Compound, Space group, System, Functional, Remark, Result, expt.
N20Ti19, "I4/m, #87", -, r2SCAN, -, D_calc 5.25 g/cm³; signed distance to the hull of all other phases (positive above) -1 meV/atom; energy of cohesion 6.65 eV atom⁻¹; DOS at the Fermi level 0.38 per eV per atom, -
HfNb3Se2, "P21/m, #11", (1 0 -2) surface plane, r2SCAN+rVV10, perhaps lowered by a distortion, γ_surf 0.51 J/m2, -
Au2N11Ta12, "R-3m, #166", -, r2SCAN, -, net spin moment 0.00 Bohr magnetons per atom, -
HN2O2Ra2V, "Pnma, #62", -, G0W0 from r2SCAN, -, calculated Eg (G0W0) 4.95 eV, -
O7Si4Te, "Cmc21, #36", -, HSE06, -, calculated Eg 4.55 eV, -
Al4La3O12Sr, "P4/mmm, #123", -, r2SCANh, -, atomic volume 10.8 Å³/atom, -
InLa3O6, "Cmc21, #36", -, "an optimally tuned hybrid (PBE-based, with a spin-orbit correction)", -, calculated Eg^dir − Eg (optimally tuned hybrid) 0.17 eV, -
LiMg2AlV4O8, I-42d, -, r2SCAN+U, -, atomic volume 9.5 Å³/atom, -
Co2FeN3, "Imm2, #44", -, r2SCAN, -, E_form 0.05 eV atom⁻¹, -
Bi11O42Te4W4Y, "P1, #1", -, r2SCAN+U, -, bulk modulus K 91 GPa, -
B4MnPr, "I4/mmm, #139", -, r2SCAN, 4f levels left out, calculated Eg 0.00 eV, -
Ru2SnZn, "Fm-3m, #225", (3 1 1) surface plane, PBEsol, -, γ_surf 1.89 J/m2, -
CdSe2Sn, "Pnma, #62", neutral Cd vacancy, r2SCAN, -, net moment change per monovacancy (ΔM_vac) 0.00 μB, -
CuLiN4P2, "Pc, #7", -, "the study of doping limits (r2SCAN, against HSE06's band edges)", -, p-type pinning energy relative to the VBM -1.56 eV; n-type Fermi-level limit below EC 3.82 eV, -
As2O8Zn3, "R3, #146", -, r2SCAN, -, rigidity modulus 22 GPa; Young's modulus 58 GPa, -
Ba4GeTe2, "Pbam, #55", -, HSE06, -, calculated direct gap Eg^dir 0.76 eV; calculated Eg^SOC 0.65 eV, -
Mg2Zn2TeS3, P-4m2, -, HSE06, -, calculated direct gap Eg^dir 2.45 eV; calculated Eg^SOC 2.21 eV, -
AlFeN2, "I-42d, #122", -, r2SCAN, -, rigidity modulus 91 GPa; Young's modulus 235 GPa, -
Au4Sn4Zr3, "P-43m, #215", -, r2SCAN, -, net spin moment 0.00 Bohr magnetons per atom, -
AsTe2, P-3m1, -, optB86b-vdW, -, E_form 0.05 eV atom⁻¹, -
CaLi2N6Na2Si2Sr2, "Cm, #8", -, HSEsol, -, atomic volume 13.2 Å³/atom, -
Nd2O7Si2, "P-1, #2", -, HSE06, -, D_calc 5.42 g/cm³; signed distance to the hull of all other phases (positive above) -23 meV/atom, "Nd2O7Si2 (type A (tetragonal), P41): density 5.38 g/cm³ (293 K, pyknometer)"
Ag2CdGeS4, Pmn21, -, NEVPT2, -, Co²⁺ ⁴A_2 → ⁴T_1(F) transition energy 0.8 eV; ⁴T1(P) crystal-field transition energy of divalent cobalt 2.34 eV, -
Na5Se8TaW, "C2, #5", -, r2SCAN+rVV10, -, calculated Eg 1.32 eV, -
BiInF8, C2/c, -, HSE06+D3, -, calculated Eg 5.10 eV, -
CuHg2Be2GaTe6, P2221, -, r2SCAN+rVV10, -, bulk modulus K 53 GPa, -
Sr8Ca8Y7Ru8O45(BO3), P1, -, r2SCAN, -, signed distance to the hull of all other phases (positive above) 38 meV/atom, -
BaHfN2, "P4/nmm, #129", (0 0 1) surface plane, PBEsol, -, IP 2.16 eV, -
CaN2Th, "I41/amd, #141", -, HSE06, -, calculated direct gap Eg^dir 1.92 eV; calculated Eg^SOC 1.55 eV, -
Ac6P5RbTe2, "P63/mmc, #194", -, "the study of doping limits (r2SCAN, against HSE06's band edges)", -, n-type Fermi-level limit below EC -1.44 eV; p-type pinning energy relative to the VBM 0.77 eV, -
Ba4ClF12ISr3, "P-6, #174", (11-20) surface plane, r2SCAN, -, γ_surf 0.42 J/m2, -
Ca5O15Ta4, "P321, #150", -, HSE06, -, calculated Eg 5.21 eV, -